{"formula": "TiMoCo", "sg": "Ima2", "case": "(010) surface, 8.8 Å film", "xc": "PBEsol", "DOS within ~0.2 eV of EF [states/eV per atom]": 1.214}
{"formula": "tetragonal MgZnO₂", "sg": "P4/mmm, No. 123", "case": "copper at the zinc position (CuZn), 1-in-8 doping, with -1.5% equibiaxial strain parallel to (001)", "xc": "r2SCAN+D4", "total magnetic moment per cell [μ_B]": 1, "highest spin moment of any atom [μ_B]": 0.630}
{"formula": "Pb2SSe", "sg": "R-3m", "case": "(11-20) surface, 4.2 Å film", "xc": "PBE", "IP [eV]": 4.8}
{"formula": "orthorhombic Pt₃NiSi₄", "sg": "Pmc2₁, No. 26", "xc": "PBE", "mean atomic volume [A^3/atom]": 15}